[r2SCAN on r2SCAN+rVV10 geometries] bare Ir(111), surface Ir atom (bonded to 9 Ir, and to S of the adsorbate; 0.1 Å above the adsorbate-free surface's top heavy atom; one of 2 alike) beside reacted SOCl2 (split into OS (on Ir) and 2 × Cl (on Ir)), coverage 0.98 per nm² (remark: other products may be lower): Bader charge of Ir (ground state) = -0.01 e, Bader charge of Ir (with the core hole, counting its charge) = -0.16 e, range of the initial-state Ir 4f7/2 shifts over the like atoms (highest less lowest) = 0.08 eV